Computed values

Ti adatom on free-standing monolayer GaSe by r2SCAN+rVV10 (remark: such values missed their lab check) => (2+/+) double donor level above the valence band 0.10 eV, (2+/+) double donor level below the conduction band 2.49 eV, (+2/+1) transition level referenced to vacuum -5.99 eV